{"compound": "electron-induced loss of a singly charged oxygen cation from gas-phase NbOF₂ leaving neutral NbF₂ and 2 free electrons", "method": "r2SCAN-D4//ωB97X-D3(BJ)", "remark": "not checked against measurements", "minimum energy thermochemically required for the reaction at 0 K [eV]": 21.05}
{"compound": "the gas-phase reaction Al(acac)(CH3)2 → Al(CH3C(O)CHC(CH2)O)(CH3) + CH4", "system": "acac: acetylacetonate", "method": "PBE0-D3(BJ)", "remark": "the same calculation in ωB97M-V missed its lab check", "298 K enthalpy of reaction [kJ/mol]": 104.3, "entropy of reaction at 298 K and 1 bar [J/(mol K)]": 131}
{"compound": "Si–O bond-breaking reaction of the SiO₂ model cluster Si(OH)₃-OSi(OH)₃ with HO₂⁻ (O–O bond retained) in water", "system": "3 additional explicit H₂O, etchant at 1 mol L⁻¹, associative reaction path", "method": "ωB97M-V/C-PCM//B3LYP-D4", "remark": "this method missed its lab check", "G_rel of the reactant complex (RC) at 25 °C, with the infinitely separated reactants set to zero [kJ/mol]": -31.3, "relative Gibbs energy of TS1 (Si-O bond forming and H transfer, 25 °C, separated reactants taken as zero) [kJ/mol]": 6.7, "relative Gibbs energy of the intermediate adduct (25 °C, separated reactants taken as zero) [kJ/mol]": -12.5, "ΔG(isolated reactants → transition state 2) for cleavage of the Si–O bond at 25 °C [kJ/mol]": 27.1, "ΔGPC relative to isolated reactants (T = 25 °C) [kJ/mol]": -4.7}
{"compound": "amorphous In-Ga-Zn-O (In:Ga:Zn = 1:1:2)", "system": "Ga atom (neighbours O at 1.81, 1.88 and 1.96 Å; H at 1.57 Å; nearest metal Zn at 2.79 Å; 1.57 Å from the defect) at an O vacancy holding two H (charge 0; as two H on metals; the missing O was bonded to 1 In, 1 Ga and 2 Zn; nearest metals In at 1.9 Å, Zn at 2.4 Å, Zn at 2.4 Å, Ga at 2.7 Å and Zn at 3.4 Å)", "method": "r2SCAN ΔSCF", "remark": "not checked against measurements; a learned potential made the glass; includes a lasting rearrangement of the glass", "Ga 2p core-level shift (CLS) from the mean Ga binding energy in the pristine film [eV]": 0.05}
{"compound": "an O vacancy with added F near the interface of amorphous HfO2 on amorphous InGaZnO4", "system": "5.7 Å into the amorphous HfO2 from interface 1", "method": "DFT-r2SCAN", "remark": "one site in one model; a lower structure may be missing; not checked against measurements", "binding energy (positive if bound) relative to interstitial F 5.5 Å into the amorphous HfO₂, Fermi level at the VBM of amorphous InGaZnO₄ [eV]": -0.64, "F binding energy relative to interstitial F 5.5 Å into a-HfO₂, positive if bound, EF at midgap of a-InGaZnO₄ [eV]": 0.87, "binding energy (positive if bound) relative to interstitial F 5.5 Å into the amorphous HfO₂, Fermi level at the CBM of amorphous InGaZnO₄ [eV]": 1.23}
{"compound": "α-cristobalite SiO₂(101) surface with 4.9 single silanol groups per nm²", "system": "surface O atom (bonded to H and Si, and to Al of the adsorbate; 0.1 Å below the adsorbate-free surface's top heavy atom) beside the adsorbed product of the step O-H* + AlMe2(OiPr) → O-AlMe(OiPr)* + CH4, coverage = 0.61/nm2", "method": "HSE06 ΔSCF on r2SCAN+rVV10 geometries", "remark": "its lab check passed, but had no case like this; the product may have lower forms", "EB(O 1s) (adsorbate-free surface E_vac = 0, calibrated to one experimental line) [eV]": 539.98, "XPS chemical shift of O 1s from the substrate component [eV]": 2.03}
{"compound": "OH-terminated amorphous Al₂O₃ (7.2 OH nm⁻²)", "system": "reaction [C4H9O3P]H* + Hf(NMe2)4 → [C4H9O3P]Hf(NMe2)3* + HNMe2 (Hf(NMe2)4 = tetrakis(dimethylamido)hafnium) at a full inhibitor layer of butylphosphonic acid (bound by BuPO3H2 + OH* → PC4H10O3* + H2O; 5.4 per nm²), A = 1.11 nm², P = 10 Pa", "method": "transition-state theory on rev-vdW-DF2//r2SCAN+rVV10", "remark": "not checked against measurements; a chelated product may be lower; a product has no bond to the surface, and might desorb; one patch of a glass that a learned potential made; other bonds change too; the reference layer relaxed to a lower form; the slab has a lower form; with estimated vibrations", "kB T² d ln k_des/dT for the gaseous product at 250 °C [eV]": 0.47, "decadic logarithm of the rate constant for release of the gaseous product from the surface in s⁻¹ at 250 °C": 12.3}
{"compound": "interstitial Al in a-C:H (36 at.% H)", "system": "q = +1, midgap Fermi level, mean over the most stable site in each supercell", "method": "DFT-r2SCAN", "remark": "not checked against measurements; the glass is a bond-switching model; the glass settled further in some cells; charge or spin leaves the guest in some cells", "formation energy in the Al-rich limit (bulk Al reference) [eV]": 2.09, "solution energy (atomic Al reference) [eV]": -1.50}
{"compound": "AlHI adsorbate on Al₃Ta(110), Al-terminated", "method": "rev-vdW-DF2", "minimum Al-Al bond length between adsorbate and surface [Å]": 2.62, "shortest Al-Ta distance (adsorbate Al, surface Ta) [Å]": 2.63, "shortest H-Al distance (adsorbate H, surface Al) [Å]": 1.81, "Al–H bond length in the adsorbate [Å]": 1.76, "Al–I bond length in the adsorbate [Å]": 2.53}
{"compound": "freestanding (001)-oriented tetragonal Hf₀.₅Zr₀.₅O₂ (P42/nmc) thin film with a thickness of 6 cation layers", "system": "2 HF adsorbed on each side of the slab per 26 Å² cell, Hf and Zr on alternating planes, indexed to a 3.6 × 3.6 × 5.2 Å bulk cell", "method": "HSE06 on r2SCAN+rVV10 geometries", "remark": "this method missed its lab check; it may have no barrier to the lower form; sensitive to the arrangement of H; only metastable; the k-mesh can miss a band edge", "ionization energy from the bulk VBM averaged over both surfaces [eV]": 8.80}
{"compound": "lone Cu adatom at a step of Ta(110) whose edge runs along a close-packed row", "method": "DFT-PBEsol", "remark": "the same calculation in r2SCAN+rVV10 missed its lab check on metal adatoms", "Ead at the lower side of the step edge (isolated-atom reference, negative = stable) [eV]": -4.388}
{"compound": "6-atom rhodium nucleus on the clean TiC(100) surface", "system": "most stable 3D or vertical isomer", "method": "r2SCAN+rVV10", "shortest intracluster Rh–Rh distance [Å]": 2.50, "minimum distance to surface C atoms [Å]": 1.91, "cluster charge by Bader (QTAIM) partitioning [e]": -0.85, "net Hirshfeld spin moment of the cluster [Bohr magnetons]": 4.7, "adhesion energy from a single-point free-cluster reference at the supported geometry (positive if bound) [eV]": 14.31}
{"compound": "Ga dissolved interstitially in a-SiCN:H with 39% H", "system": "q = +1, midgap Fermi level, mean over the most stable site in each supercell", "method": "DD-PBE0 on r2SCAN geometries", "remark": "not checked against measurements; the glass is a bond-switching model; the glass settled further in some cells", "solution energy (atomic Ga reference) [eV]": -1.30}
{"compound": "wurtzite AlN(0001) sandwiched between short-circuited Zr-terminated ZrB₂(0001) electrodes", "system": "ferroelectric: 8 cation layers, single domain, electrodes: AlB₂-type ZrB₂ strained to the ferroelectric, interfaces: abrupt", "method": "LDA on r2SCAN+rVV10 geometries", "remark": "the same calculation in r2SCAN+rVV10 missed its lab check; includes any change in the interface's bonding", "ΔφBn on switching P from pointing toward the electrode to pointing away from it [eV]": -2.05}
{"compound": "CdTe", "space_group": "#216", "system": "I_Te at the (111) CTB, twinned by rotation, not reflection, net charge +1", "method": "DFT-r2SCAN", "iodine Bader net charge at the nearest site to the fault plane [e]": -0.50, "dNN(I), site closest to fault plane [Å]": 3.095, "net atomic charge of I from Bader analysis, far from the fault [e]": -0.50, "nearest-neighbor distance of I far from the fault [Å]": 3.1}
{"compound": "the reaction CH3CH2CH2C* → CH3CH2CHC* + H* on Al-terminated θ-CuAl2(001)", "method": "r2SCAN+rVV10//rev-vdW-DF2", "remark": "the same calculation in rev-vdW-DF2 missed its lab check; the surface itself rearranges", "transition-state energy relative to the adsorbed reactant [eV]": 1.25}
{"compound": "SiCl₄ on a Si(100)-(2×1) slab whose dimer atoms each carry one H", "system": "molecularly adsorbed at 0.85 per nm²", "method": "CCSD(T)-corrected RPA+rSE//r2SCAN+rVV10", "remark": "not checked against measurements", "electronic adsorption energy ΔE_ads, exothermic negative [eV]": -0.32}
{"compound": "WC", "space_group": "P-6m2", "system": "Mg migration by the vacancy mechanism, on W's site, paired with a vacancy of W", "method": "DFT-r2SCAN", "remark": "not checked against measurements; may not be converged with the cell's size", "solute–vacancy binding energy (positive = attractive) [eV]": 0.71}
{"compound": "P substituting for Sc at the Σ3 (112)[11̄0] symmetric tilt grain boundary in L1_2 Al₃Sc", "system": "X_Sc substitutional at the GB, distance to GB plane 1.6 Å, one X atom per 1.64 nm²", "method": "DFT-r2SCAN", "remark": "not checked against measurements; the solute relaxes over 1 Å off that site", "solute segregation energy, referenced to a substitutional site in bulk Al₃Sc (negative values favour segregation) [eV]": -0.98}
{"compound": "gas-phase dissociation GaH(NMe3) → GaH + NMe3", "method": "B2GP-PLYP-D3(BJ)//ωB97X-D3(BJ)", "remark": "not checked against measurements", "bond dissociation energy at 0 K [eV]": 0.66}
{"compound": "hydroxylated monoclinic HfO2(-111), with 2.3 terminal OH and 2.3 bridging OH per nm²", "system": "reaction O-Hf(NEtMe)3* → O-HfH(NEtMe)2* + MeN=CHMe (β-hydride elimination; following O-H* + Hf(NEtMe)4 → O-Hf(NEtMe)3* + HNEtMe; the grafted Hf is bonded to two O of the surface), 1.31 nm² cell", "method": "r2SCAN+rVV10", "q_Bader of the reacting Hf atom at the TS [e]": 2.47, "q_Bader of the reacting C atom at the TS [e]": 0.72, "q_Bader of the reacting N atom at the TS [e]": -1.32, "q_Bader of the reacting H atom at the TS [e]": -0.55}
{"compound": "a-In-Ga-O (cation ratio In:Ga = 3:1)", "system": "Ga atom (bonded to 4 O at 1.83 to 1.91 Å) (the higher in coupling of 2 such), pristine, quenched model 3", "method": "HSE06 on r2SCAN geometries", "remark": "such values missed their lab check; a learned potential made the glass; the sign means little, as η is near 1", "gallium-71 quadrupolar coupling C_Q [MHz]": 11.2}
{"compound": "wurtzite GaN", "space_group": "P63mc", "system": "N on Ga's site, net spin 0 μB at charge +2 and 1 μB at charge +1, in a metastable form at charge +1", "method": "DFT-r2SCAN", "remark": "such barriers missed their lab check, and real ones can be far lower", "classical e⁻ capture barrier (CCD curve crossing, q_initial = +2) [eV]": 0.62, "Marcus barrier for conduction-band electron capture by the +2 charge state [eV]": 0.51, "ΔEb for hole capture, q = +1 (classical, from potential energy curves along the configuration coordinate) [eV]": 0.02, "non-radiative hole-capture barrier by Marcus theory, starting from charge state +1 [eV]": 0.03}
{"compound": "low-density amorphous structure of InGaZnO₄ at 5.24 grams per cubic centimetre", "system": "O atom (bonded to 2 In and 1 Zn; to 3 In and 1 Zn without the defect; 2.11 Å from the defect) at an O vacancy holding one H (charge +1; as H on metal; the missing O was bonded to 2 In and 2 Zn; nearest metals Zn at 1.7 Å, In at 2.3 Å, Zn at 2.4 Å, In at 2.8 Å and Zn at 4.3 Å)", "method": "DFT-r2SCAN", "remark": "such values missed their lab check; a learned potential made the glass; includes a lasting rearrangement of the glass", "¹⁷O quadrupolar coupling constant C_Q [MHz]": 5.66, "electric field gradient asymmetry parameter": 0.25}